rutile germanium dioxide, tantalum substituting for germanium (Ta(Ge)), overall spin moment 0 μB when the defect charge is +1, 1 μB when it is 0 | HISS + one-dimensional multiphonon theory with HSE06 coupling (remark: other routes probably dominate; such values missed their lab check badly, and real capture can be far faster) | electron capture cross-section σ_n at 300 K via direct multiphonon emission, defect charge q = +1 before capture: 4.2e-14 cm²
interstitial Co atom in Si-rich hydrogenated amorphous silicon nitride (a-SiN:H) containing 13 at.% H, net charge +2, Fermi energy at midgap, cell average over ground-state sites | r2SCAN+rVV10 on r2SCAN geometries (remark: not checked against measurements; the glass is a bond-switching model; charge or spin leaves the guest in some cells; the glass settled further in some cells) | dissolution energy relative to bulk Co: 3.10 eV | dissolution energy with respect to a free Co atom: -1.79 eV
a shorted capacitor of polar (Pca21) Hf0.5Zr0.5O2 (001) between Ta(110) electrodes, 8 cation planes thick, ordered alloy, bcc Ta strained to fit the film, abrupt single-domain model, polarization counted from cubic fluorite, polarized from bottom to top, with one O moved from the film's outermost layer into the electrode at the top interface, one per 79 Å², neutral cell | r2SCAN+rVV10 (remark: not checked against measurements) | Bader electron transfer from the defect to the bottom electrode atoms: -0.04 | electron donation from the defect to the top electrode (TE) atoms by Bader partitioning: -0.63 | Bader charge on the moved O atom: -1.39 e | moved O depth into the electrode from its first metal plane: 1.14 Å
α-quartz silica, phosphorus–hydrogen defect pair (P(Si)–H(i)), net spin moment: 1 μB for charge +1, 0 μB for charge 0, metastable defect configuration for charge +1 | HISS (remark: one charge is never the lowest (negative U); one vibration describes it poorly; from an extrapolated curve; such barriers missed their lab check, and real ones can be far lower) | classical hole capture barrier at charge 0 from the configuration coordinate diagram: 0.01 eV
hydrogen-passivated silicon (001) 2×1 surface with one buried C atom just under the reaction site, reaction BH3(g) + H* → BH2* + H2(g) (exchange with a surface group; the two bonds swap partners) at a surface Si atom, surface cell area 2.36 nm² | HSE06-D3(BJ)//r2SCAN+rVV10 (remark: not checked against measurements; a barrierless path may exist; a higher saddle may lie on the way; the saddle covers only a later part of the step; the saddle covers only part of the step; the saddle may be that of another motion) | reverse barrier height with respect to the products in their adsorbed state: 0.16 eV
MgAl2O4 in Fd-3m, spinel structure, in tension along [100], other stresses relaxed | RPBE | true tensile stress σ at ε = 15%: 18.0 GPa
gas-phase dissociative ionization e⁻ + Mo(NMe2) → Mo + NMe2⁺ (rearranged) + 2 e⁻ | PBE0-D3(BJ)//ωB97X-D3(BJ) (remark: not checked against measurements) | 0 K thermochemical threshold energy: 8.00 eV
a-GaZnO (Ga:Zn = 1:1), Ga atom (bonded to 4 O; 3.06 Å from the defect) at interstitial H (charge -1; as H on metal; nearest metals Zn at 1.6 Å, Zn at 1.8 Å, Ga at 3.1 Å, Ga at 3.1 Å and Zn at 3.3 Å) | r²SCAN (remark: not checked against measurements; a learned potential made the glass; usually not the lowest form at this charge; without the cell's charged background, about 0.2 eV higher per unit of positive charge; with the core hole its sign may differ) | initial-state contribution to the Ga 1s binding energy shift from the average over Ga atoms in the defect-free film: -0.45 eV | Ga 1s binding energy shift without final-state effects, relative to the same atom in the absence of the defect: 0.05 eV
Ge(001) 2×1 surface without co-adsorbates, reaction SiH2Cl* → SiHCl* + H* (decomposition of an adsorbed fragment; the group's H moves to a surface Ge atom that is three or more bonds from its site, and its Si atom bonds to a surface Ge atom that is two bonds from its site) at the two atoms of one dimer (Ge-SiH2Cl and Ge-Cl), surface cell area 2.56 nm² | transition-state theory on r2SCAN+rVV10 (remark: this method missed its lab check on barriers; a higher saddle may lie on the way; a state with two lone dangling bonds may have a lower, spin-polarized form; other bonds change too; the reference surface relaxed to a lower form) | lg(k/s⁻¹) at 300 °C: 1.6 | lg(k/s⁻¹) at 400 °C: 3.3 | lg(k/s⁻¹) at 500 °C: 4.5
gallium arsenide, platinum substituting for gallium (Pt(Ga)), charge 0, spin 3/2, about Td symmetry, nucleus: Pt with 4 As at 2.44 Å, part of the defect and with the most spin | DD-PBE0 on HSE06 geometries (remark: the ground state is unsure) | spin-up minus spin-down electron count in the atom's Voronoi cell: 0.896 electrons
gaseous CrO2(NMe2)2, name: bis(dimethylamido)dioxochromium | binary-encounter-Bethe (BEB) theory on G0W0 levels//ωB97X-D3(BJ) (remark: not checked against measurements) | electron-impact total ionization cross section (TICS) at 70 eV: 23.4 Å² | electron-impact total ionization cross section (TICS) at 100 eV: 23.3 Å² | electron-impact total ionization cross section (TICS) at 200 eV: 19.2 Å² | electron-impact total ionization cross section (TICS) at 500 eV: 11.6 Å² | electron-impact total ionization cross section (TICS) at 1000 eV: 7.14 Å²
Ga-La co-doped wurtzite AlN with 8.33% Ga and 8.33% La on the cation sites, fully relaxed, one Al40Ga4La4N48 SQS, lowest unconstrained polarization switching pathway found for 48 f.u. | HSE06 on r2SCAN+rVV10 geometries | calculated band gap (at the transition state): 3.6 eV
interstitial H in amorphous In-Si oxide (In:Si = 5:1), 155-atom sample no. 4 | r2SCAN + transition-state theory (remark: a learned potential made the glass; the activation energy is too high, to judge by measurements on In-Ga-Zn oxides) | base-10 logarithm of the defect diffusivity in cm²/s at 100 °C in the +1 charge state: -19.8 | base-10 logarithm of the defect diffusivity in cm²/s at 200 °C in the +1 charge state: -15.8 | base-10 logarithm of the defect diffusivity in cm²/s at 300 °C in the +1 charge state: -13.2 | base-10 logarithm of the defect diffusivity in cm²/s at 400 °C in the +1 charge state: -11.3
boundary diffusion of the substitutional-Co/Ni-site-vacancy pair along the Σ3 (111) symmetric tilt boundary with [1-10] tilt axis in CsCl-type NiAl | GGA-PBEsol (remark: not checked against measurements) | segregation energy relative to the same defect in bulk NiAl (negative = favourable): -0.17 eV
HfZrO4 in Pc, Mn on Hf's site, polar orthorhombic phase, Hf and Zr in alternate (001) planes, charge -1, spin 2, about C1 symmetry, nucleus: Zr with 7 O at 2.04 to 2.25 Å, 3.37 Å from the atom with the most spin | HSE (remark: hardly checked against measurements for such a metal; the isotropic part is numerically unsure by about 3 MHz; the isotropic part lacks core polarization) | A(⁹¹Zr) principal value (smallest in magnitude): -1.32 MHz | ⁹¹Zr hyperfine interaction tensor eigenvalue of second-largest magnitude: -1.49 MHz | largest-magnitude principal value of the ⁹¹Zr hyperfine tensor: -2.25 MHz
ZnF2 bulk phase in P42/mnm, etch reaction ZnF2(s) + 2 NMe3(g) → ZnF2(NMe3)2(g) | rev-vdW-DF2//r2SCAN+rVV10 (remark: only r2SCAN+rVV10 has a lab check's verdict) | total reaction energy per atom removed: 0.32 eV
Co-decorated Σ7(321)/[-111] STGB in fcc-Cu, substitutional at Cu site, 4.18 solute atoms/nm² | LDA + Landauer transport (remark: the same calculation in r2SCAN missed its lab check on pure metals' clean boundaries; the solute hardly binds there; the solute's site lies off the boundary plane; the functionals differ widely on the added resistance; what a magnetic solute adds depends strongly on the functional; may not be converged) | spin-up channel area-specific resistance: 0.476 fΩ m² | spin-resolved specific resistance (spin down): 1.74 fΩ m²
surface-hydroxylated α-Al2O3(0001) with bridge-bonded OH at an areal density of 15.3 nm⁻², band of the symmetric Hf-O stretch of O bonded to C and Hf (mixed with the motion of the slab's own bonds; one mode per cell) at the reacting site after the step O-H* + Hf(OMe)4 → O-Hf(OMe)3* + MeOH, 1.4 nm² supercell | rev-vdW-DF2 (remark: not checked against measurements; the product may have lower forms; less sure, as it couples to atoms that were held) | integrated IR absorption intensity per cell, polarised along the surface normal: 1.0 km/mol
O-vacancy defect near the interface between HfO2 and GaAs(110), 0.0 Å into the GaAs from interface 1, the upper (110) face of GaAs against HfO2, total charge +1, reaction: H in the O vacancy → the vacancy + H on a nearby anion | HSE (remark: one path at one site in one model; not checked against measurements) | forward reaction barrier: 1.53 eV | backward barrier: 0.68 eV | energy change of the reaction (products minus reactants): 0.85 eV
a single Mn adatom on Al(110) | transition-state theory on r2SCAN+rVV10 (remark: this method missed its lab check on barriers; the adatom is metastable, as it's lower once it enters or rearranges the surface) | per-path rate constant for hopping in the direction with the second-lowest barrier at 25 °C: 1e-08 s⁻¹ | per-path rate constant for hopping in the direction with the second-lowest barrier at 100 °C: 0.00014 s⁻¹ | per-path rate constant for hopping in the direction with the second-lowest barrier at 250 °C: 8.0 s⁻¹ | per-path rate constant for hopping in the direction with the second-lowest barrier at 400 °C: 3400 s⁻¹
pristine (110) surface of rutile SnO2, ordered monolayer of the carboxylic acid C12H24O2 (R-COOH → RCOO* + H*, R = undecyl, H* on a surface anion), grafting density 3.11 molecules/nm², 2 per simulation cell | rev-vdW-DF2 (remark: sensitive to the slab's thickness) | N_gauche in the tails: 0 per cell | average number of bonds anchoring the adsorbate to the surface: 1.5 per molecule | average adsorbate–substrate bond length d(O–Sn): 2.16 Å
gaseous CF3CF2CHF2, name: 1,1,1,2,2,3,3-heptafluoropropane | binary-encounter-Bethe (BEB) theory on G0W0 levels//ωB97X-D3(BJ) (remark: not checked against measurements) | ⟨σ_ion v⟩ for Maxwellian electrons at kT_e = 2 eV: 2.2e-17 m³/s | ⟨σ_ion v⟩ for Maxwellian electrons at kT_e = 3 eV: 4.1e-16 m³/s | ⟨σ_ion v⟩ for Maxwellian electrons at kT_e = 5 eV: 5.2e-15 m³/s | ⟨σ_ion v⟩ for Maxwellian electrons at kT_e = 10 eV: 4.6e-14 m³/s
lone Mo adatom on an octahedrally coordinated (1T) HfSe2 monolayer | r2SCAN+rVV10 (remark: this method missed its lab check on barriers; assumes that the spin changes freely along the path) | lowest hopping diffusion barrier: 1.165 eV
loss of one H atom from adsorbed CH3CH2OH to the Ru(0001) surface, leaving CH3CHOH* and H*, at an oxygen precoverage of 9.8 atoms per nm², 1.02 nm² surface supercell | r2SCAN+rVV10//rev-vdW-DF2 (remark: the same calculation in rev-vdW-DF2 missed its lab check on clean surfaces' barriers; the barrier may be too high, as the path starts above the reactants' lowest state) | transition-state energy relative to the adsorbed reactant: 1.27 eV | E_a of the reverse step, with the products adsorbed apart as the reference: 0.52 eV | TS energy shift, covered minus clean surface, gas-referenced: 0.23 eV
wurtzite GaN in P63mc, B on N's site, charge -1, 1 unpaired electron, no free-carrier scattering, 1e20 defects/cm³ | PBEsol (partly with r2SCAN force constants) + T-matrix and Boltzmann transport (remark: the same calculation in r2SCAN missed its lab check on dopants that give free carriers; leaves out scattering by the defect's spin or reorientation; the change in the bonds probably reaches beyond the atoms calculated; from a small supercell, whose images affect the defect strongly) | average phonon-defect scattering rate at 1 THz due to the mass difference only: 9.8e-05 ns⁻¹ | average phonon-defect scattering rate at 1.5 THz due to the mass difference only: 0.00049 ns⁻¹ | average phonon-defect scattering rate at 2 THz due to the mass difference only: 0.0015 ns⁻¹ | average phonon-defect scattering rate at 3 THz due to the mass difference only: 0.0075 ns⁻¹ | average phonon-defect scattering rate at 4 THz due to the mass difference only: 0.030 ns⁻¹ | average phonon-defect scattering rate at 6 THz due to the mass difference only: 0.041 ns⁻¹
monoclinic ZrO2 in P21/c, Ca on Zr's site next to N on O's site, charge +2, spin 1/2, on the O site with 3 Zr at a mean 2.09 Å, about C1 symmetry, nucleus: Zr with 7 O at 2.04 to 2.49 Å, 3.41 Å from the atom with the most spin | DD-PBE0 on HSE06 geometries (remark: the isotropic part is numerically unsure by about 3 MHz; the isotropic part lacks core polarization) | a_iso(⁹¹Zr): -7.03 MHz
Ga3AlP4 in P-43m, iridium substituting for gallium (Ir(Ga)), atomically ordered alloy | G0W0 from r2SCAN + r2SCAN relaxation energies (remark: spin-orbit coupling matters here, and is left out; less sure for a partly filled d or f shell; a lower state may be missing; a doubtful quasiparticle; not converged with the cell's size; not checked against measurements) | charge-state transition level (+/0) referenced to the VBM: 0.87 eV
single tantalum adatom at an A-type step, with its square microfacet, on Hf(0001) | transition-state theory on r2SCAN+rVV10 with PBEsol's prefactor (remark: this method missed its lab check on barriers; functionals disagree on its spin; the slab's magnetism may be an artefact) | k_edge per path for hopping along the step foot (T = 25 °C): 0.21 s⁻¹ | k_edge per path for hopping along the step foot (T = 100 °C): 90 s⁻¹ | k_edge per path for hopping along the step foot (T = 250 °C): 91000 s⁻¹ | k_edge per path for hopping along the step foot (T = 400 °C): 4.2e+06 s⁻¹
silicon in Fd-3m, S substituting for Si at the interstitial-type Frank partial, Burgers vector 1/3⟨111⟩, line along ⟨110⟩, fault plane (111), core structure: 5/7 ring, with every atom fourfold, one defect per 15.4 Å of line | r²SCAN | nearest-neighbor distance of S in bulk, q = +1: 2.44 Å | Löwdin charge of S in the bulk, charge state +1: -0.08 e | Hirshfeld magnetic moment of S in the bulk in charge state +1: 0.06 μ_B
m-hafnium oxide, barium–fluorine defect pair (Ba(Hf)–F(i)), charge 0, spin 1/2, about C1 symmetry, nucleus: O with 3 Hf at 2.05 to 2.16 Å and 1 O at 2.33 Å, 2.33 Å from the atom with the most spin | HSE (remark: a lower, rearranged state exists) | isotropic ¹⁷O hyperfine constant A_iso: -34.5 MHz | axial component of the ¹⁷O hyperfine tensor, (A∥ − A_iso)/2: -31.0 MHz | C_Q(¹⁷O): -2.41 MHz | η_EFG: 0.48 | spin-up minus spin-down electron count in the atom's Voronoi cell: 0.184 electrons | atomic s spin population ρ_s (PAW sphere): 0.006 electrons
interstitial O near the SiO2/4H-SiC interfaces on both polar faces (model 3), 2.8 Å into the amorphous SiO2 from interface 1, the Si face, (0001), of 4H-SiC against SiO2, bonded to 2 Si at charge 0, bonded to 2 Si at charge -2, Fermi level at the VBM of 4H-SiC, against O2 molecules | HISS (remark: one site in one model; the defect moves or rebonds away from this site; not checked against measurements) | defect formation energy in charge state 0: 1.65 eV
gas-phase dissociation NiCl2(NHMe2) → NiCl(NHMe2) + Cl | CCSD(T)//ωB97X-D3(BJ) (remark: not checked against measurements) | BDE at 0 K: 3.32 eV